Computed values

compound & case & method & remark & log₁₀ of the forward rate constant kf (s⁻¹) at 200 °C & log₁₀ of the forward rate constant kf (s⁻¹) at 300 °C & log₁₀ of the forward rate constant kf (s⁻¹) at 400 °C \\
\hline
the reaction SiH3CH3* → CH3* + SiH3* on Si-terminated C54-TiSi2(111) precovered with 17.6 Ti per nm² & 1.36 nm² cell & harmonic transition-state theory on rev-vdW-DF2 & this method missed its lab check on clean surfaces' barriers; the program warned about an electronic state; an adsorbed state may be short-lived; it may split as it lands; the barrier may be far too high, as the path may not begin at the reactant's lowest pose; the path may rise further; only an estimate, as no saddle converged; further bonds break past the saddle & -5.3 & -1.9 & 0.5 \\